DFT results

DFT (PBE) predicts that columbium (Nb) (space group Im-3m, cubic) ((001) biaxial strain, ε = -0.75%) has a calculated band-gap energy of 0.0 eV. Experiment gives unstrained Nb (Im-3m) a band gap of 0 eV (a metal, no gap).

DFT (PBEsol) predicts that B2 RuAl (space group Pm-3m) (-3% biaxial strain in the (001) plane) has a product of resistivity and electron mean free path in the ab plane of 5.316 10⁻¹⁶ Ω m², a ρ_0 × λ (∥ c) of 5.663 10⁻¹⁶ Ω m², an energy relative to the unstrained structure of 27.61 meV per atom and a mean biaxial stress (tension positive) of -11.40 GPa.

DFT-LDA predicts that defect chalcopyrite cadmium selenogallate (space group I-4, tetragonal) has a harmonic average of the effective mass of holes over crystal directions of 0.247 m_0.

DFT (PBE) predicts that ordered Sn0.125Si0.875 (space group R3m, rhombohedral) (remark: doubtful: the gap is so narrow that the bands may be crossed or inverted) has a calculated lowest direct bandgap of 0.359 eV.